First-principles data

When ULiNa2O4 (space group #139) is calculated with r²SCAN, the B0 is 70 GPa. When Ag2GaTe3 (space group Imm2) is calculated with r²SCAN+rVV10, the B0 is 47 GPa. We ran r²SCAN on Ba2Al3Ge (space group Pmm2) and found that its B0 is 43 GPa. When Sc3AsTe2 (space group #12) is calculated with GGA-PBEsol, the B0 is 75 GPa. When Al5Bi3O12 (space group #230) is calculated with r²SCAN, the B0 is 174 GPa. We ran r²SCAN+rVV10 on AgPS3 (space group C2/m) and found that its B0 is 27 GPa. We ran r²SCAN+rVV10 on tristrontium aluminate (Sr3Al2O6) (space group #139) and found that its B0 is 138 GPa. We ran r²SCAN+U on Ti2Fe2O7 (space group #12) and found that its B0 is 155 GPa.